Simulation summary

Calculations on the 90° Shockley partial in AlAs (F-43m) (Burgers vector 1/6⟨112⟩, line along ⟨110⟩, glide plane (111), core structure: glide set, with the double-period reconstruction, dipole array with cores 20 Å apart) with r²SCAN (remark: not checked against measurements) yield a shortest Al-As bond (at the Al core) of 2.40 Å, a longest Al-As bond (at the Al core) of 2.60 Å, a shortest Al-Al bond (at the Al core) of 2.57 Å and a longest Al-Al bond (at the Al core) of 2.58 Å.